DFT results

According to DFT (r2SCAN), Ba2SnO4 (Pbam, #55) has an ε∞ (isotropic average) of 4.034 and a n∞ (orientational average) of 2.009.
According to DFT (r2SCAN), B2AsP (Cm, #8) has an ε∞ (isotropic average) of 8.954 and a n∞ (orientational average) of 2.992.
According to DFT (r2SCAN), ScSb2InO6 (R3, #146) (remark: doubtful) has an ε∞ (isotropic average) of 4.209, a n∞ (orientational average) of 2.052 and a birefringence (ne − no) of -0.089.
According to r2SCAN+D3(BJ), MgIn2SnO6 (R3) (+1% uniaxial strain along [1-100]) has an ε∞ (isotropic average) of 4.030 and a n∞ (orientational average) of 2.007.
At the DFT (PBEsol) level, Cs2PoBrCl5 (I4mm) shows an ε∞ (isotropic average) of 3.402, a n∞ (orientational average) of 1.845 and a birefringence (ne − no) of 0.041.
At the DFT (PBEsol) level, Cd3Zn3S5Se (P3m1, #156) (remark: doubtful) shows an ε∞ (isotropic average) of 6.484, a directionally averaged lattice thermal conductivity κL at 300 K of 7.607 W/mK, a κL perpendicular to c at 300 K of 8.567 W/mK, a lattice thermal conductivity κL along c at 300 K of 5.687 W/mK, a mean phonon thermal conductivity κph at 300 K, excluding phonon-isotope scattering of 7.881 W/mK and a n∞ (orientational average) of 2.546.
At the DFT (PBEsol) level, Na2HgSiS3Te (Cm, #8) (remark: doubtful) shows an ε∞ (isotropic average) of 6.212 and a n∞ (orientational average) of 2.493.
According to DFT (PBEsol), MgCd3S3Se (P3m1) (+2.4% biaxial strain in the (0001) plane) (remark: doubtful) has an ε∞ (isotropic average) of 5.962 and a n∞ (orientational average) of 2.442.
At the DFT (PBEsol) level, CaTlInCl4 (Cm, #8) shows an ε∞ (isotropic average) of 3.866 and a n∞ (orientational average) of 1.966.
At the DFT (r2SCAN) level, K2PtSe2 (Immm, #71) shows an ε∞ (isotropic average) of 5.505 and a n∞ (orientational average) of 2.346.
According to DFT (PBEsol), SrCu2O4 (Pmna, #53) (remark: doubtful) has an ε∞ (isotropic average) of 7.178, a directionally averaged lattice thermal conductivity κL at 300 K of 8.412 W/mK, a mean phonon thermal conductivity κph at 300 K, excluding phonon-isotope scattering of 8.464 W/mK and a n∞ (orientational average) of 2.679.
At the r2SCAN+D3(BJ)-ATM level, Li3H3I2ClBr3 (Cm) shows an ε∞ (isotropic average) of 2.810 and a n∞ (orientational average) of 1.676.
At the DFT (PBEsol) level, LiIrSe2 (R-3m) (+3% biaxial strain in the (11-20) plane, other dimensions held) (remark: doubtful) shows an ε∞ (isotropic average) of 13.90 and a n∞ (orientational average) of 3.728.
According to DFT (PBEsol), Zn4Te3Se (P-43m, #215) (remark: doubtful) has an ε∞ (isotropic average) of 8.790, a directionally averaged lattice thermal conductivity κL at 300 K of 13.17 W/mK, a mean phonon thermal conductivity κph at 300 K, excluding phonon-isotope scattering of 13.61 W/mK and a n∞ (orientational average) of 2.965.
According to DFT (r2SCAN), Ca2SeTe (R-3m, #166) has an ε∞ (isotropic average) of 5.550 and a n∞ (orientational average) of 2.356.
According to SOGGA, BiTeF (P6_3mc, #186) (under biaxial strain of +2% in the (0001) plane) has an ε∞ (isotropic average) of 9.465 and a n∞ (orientational average) of 3.077.